Computed values

When the (001) face of W2Mo (No. 139) (slab thickness = 4.7 Å) is calculated with optB88-vdW, the surface energy γ is 4.26 J/m2.

When the (0001) surface of WRh3 (P63/mmc) (6.5 Å film) is calculated with MACE-MPA-0 (machine-learned potential), the surface energy γ is 2.23 J/m2.